When Cs₂As₂P (Fmmm, No. 69) is calculated with GGA-PBEsol (remark: doubtful: the cell and its end members may not have kept one structure), the energy of mixing from Cs2As3 and Cs2P3 in the Fmmm structure is 18.93 meV/atom.

We ran SOGGA on the (101̄1) Cu₃Ir₂ surface (R3̄m, No. 166) (thickness t = 4.6 Å) and found that its density of states within about 0.2 eV of the Fermi level is 1.063 states/eV per atom.